{"compound": "ordered Cs1.5Rb1.5Bi", "space_group": "P3m1", "method": "r2SCAN meta-GGA", "remark": "without LO-TO splitting", "maximum zone-center phonon frequency (no LO-TO splitting) [1/cm]": 79}
{"compound": "Ti2WRh", "space_group": "P4/mmm", "method": "PET-OMat-S (machine-learned potential)", "remark": "without LO-TO splitting", "maximum zone-center phonon frequency (no LO-TO splitting) [1/cm]": 315}
{"compound": "Sr3BeN2O", "space_group": "P4/mmm", "method": "DFT (PBEsol)", "remark": "without LO-TO splitting", "maximum zone-center phonon frequency (no LO-TO splitting) [1/cm]": 1202}
{"compound": "Mn2Fe2Co3", "space_group": "Imm2", "method": "MEAM (force field)", "remark": "without LO-TO splitting", "maximum zone-center phonon frequency (no LO-TO splitting) [1/cm]": 261}
{"compound": "AgInBi", "space_group": "Immm", "method": "PET-OMAD-S (machine-learned potential)", "remark": "without LO-TO splitting", "maximum zone-center phonon frequency (no LO-TO splitting) [1/cm]": 183}
{"compound": "Li2PtBr6", "space_group": "P-31m", "method": "rVV10", "remark": "without LO-TO splitting", "maximum zone-center phonon frequency (no LO-TO splitting) [1/cm]": 267}
{"compound": "ZrTa4C5", "space_group": "I4/mmm", "method": "PET-OMAD-S (machine-learned potential)", "remark": "without LO-TO splitting", "maximum zone-center phonon frequency (no LO-TO splitting) [1/cm]": 651}
{"compound": "Ag7In6", "space_group": "R-3m", "method": "DFT (PBEsol)", "remark": "without LO-TO splitting", "maximum zone-center phonon frequency (no LO-TO splitting) [1/cm]": 204}